formula & space group & system & method & γ$_{surf}$ [J m-2] \\
\hline
λ-Fe$_{2}$W (10-11) & - & terminated by half a plane of Fe over 2 Fe & r2SCAN & 2.9 \\
Ga2Se5 & C2/m & (20-1) surface, ending in Se over Se and Ga & r2SCAN+rVV10 & 0.1 \\
Ca7Ni4Sn13 & P4/m & (110) surface, ending in half a plane of Ca3Sn over Sn & r2SCAN & 0.8 \\
orthorhombic Au$_{2}$BaGeSe$_{4}$ (010) & I222, #23 & terminated by 2 Se over BaAu$_{2}$Ge & r2SCAN+rVV10 & 0.3 \\